Within r2SCAN meta-GGA, AgCaGe (space group #189) is found to have a G-modulus of 34 GPa and an E-modulus of 87 GPa.

CaPdSn2 (space group Cmcm) was studied in r2SCAN meta-GGA, where its G-modulus equals 27 GPa and its E-modulus equals 71 GPa.

Within r2SCAN meta-GGA, TiPb₃O₅ (space group #11) is found to have a G-modulus of 28 GPa and an E-modulus of 70 GPa.

Within r2SCAN meta-GGA, Hf6Os7Al16 (space group Fm-3m) is found to have a G-modulus of 76 GPa and an E-modulus of 200 GPa.